Calculated properties

Within optB88-vdW, Nb3Si6Ti7 (P-62m, no. 189) is found to have a density of states within about 0.4 eV of the Fermi energy of 0.859 states/eV per atom.
Within PBEsol, a Zr_Ti center in rock-salt titanium nitride (Fm-3m, no. 225) (12.5% Zr) is found to have a density of states within about 0.4 eV of the Fermi energy of 0.403 states/eV per atom.